{"formula": "Fe6Al3VSi2", "sg": "Cmmm", "xc": "r²SCAN", "density [g/cm³]": 6.605, "mean distance to the nearest neighbour [Å]": 2.392, "lattice constant a [Å]": 3.944, "lattice constant b [Å]": 11.83, "lattice constant c [Å]": 5.638, "mean distance from Si to its 8 nearest neighbours [Å]": 2.379}
{"formula": "V3SnN", "sg": "Pm-3m", "xc": "r²SCAN", "density [g/cm³]": 7.339, "mean distance to the nearest neighbour [Å]": 2.172, "lattice constant a [Å]": 4.013, "mean distance from the Sn site to its 12 nearest neighbours [Å]": 2.837}
{"formula": "Co3RuPd4Si4", "sg": "I-42m", "xc": "r²SCAN", "density [g/cm³]": 8.598, "mean distance to the nearest neighbour [Å]": 2.341, "lattice constant a [Å]": 5.046, "lattice constant c [Å]": 12.38, "mean distance from Co to its 8 nearest neighbours [Å]": 2.425, "mean distance from Ru to its 8 nearest neighbours [Å]": 2.447}
{"formula": "ordered WNbGe0.5Si3.5", "sg": "P4mm", "xc": "r²SCAN", "density [g/cm³]": 8.019, "mean distance to the nearest neighbour [Å]": 2.635, "lattice constant a [Å]": 3.254, "lattice constant c [Å]": 16.09, "mean distance from the Nb site to its 10 nearest neighbours [Å]": 2.679}
{"formula": "ordered In0.6Al0.4P0.8As0.2", "sg": "R3m", "xc": "r²SCAN", "density [g/cm³]": 4.118, "mean distance to the nearest neighbour [Å]": 2.459, "lattice constant a [Å]": 4.083, "lattice constant c [Å]": 50.05, "mean distance from the In site to its 4 nearest neighbours [Å]": 2.539}
{"formula": "Rb2Ra2S3", "sg": "C2/m", "xc": "HSE", "density [g/cm³]": 3.938, "mean distance to the nearest neighbour [Å]": 3.218, "lattice constant a [Å]": 15.86, "lattice constant b [Å]": 4.677, "lattice constant c [Å]": 8.426, "β of the conventional cell [°]": 103.9}
{"formula": "ScNb2Pt6Ni3", "sg": "C2/m", "xc": "r²SCAN", "density [g/cm³]": 14.93, "mean distance to the nearest neighbour [Å]": 2.706, "lattice constant a [Å]": 9.445, "lattice constant b [Å]": 5.527, "lattice constant c [Å]": 6.722, "β of the conventional cell [°]": 90.98}
{"formula": "V6RhCo", "sg": "Pm-3", "xc": "r²SCAN", "density [g/cm³]": 7.548, "mean distance to the nearest neighbour [Å]": 2.382, "lattice constant a [Å]": 4.685, "mean distance from the Co site to its 12 nearest neighbours [Å]": 2.610}